{"compound": "sodium tantalum oxide NaTa3O8", "space_group": "Pmmn", "method": "PBE", "average electron effective mass [mₑ]": 1.07}
{"compound": "Hf1 S1 Se1", "space_group": "P3m1", "method": "GW (G₀W₀@PBE)", "theoretical minimum direct band gap [eV]": 2.397}
{"compound": "barium lead hafnium oxide BaPbHf2O6", "space_group": "P4/mmm", "system": "(001) in-plane biaxial strain of -0.8%", "method": "PET-OMAD-S (machine-learned potential)", "volume per atom [A^3/atom]": 13.9}
{"compound": "InGa2AlS6", "space_group": "R3", "method": "PBEsol", "theoretical bandgap energy [eV]": 1.04}